Simulation summary

Sr11Cu2S7 (R3m); r2SCAN meta-GGA; heat of formation -1.72 eV atom⁻¹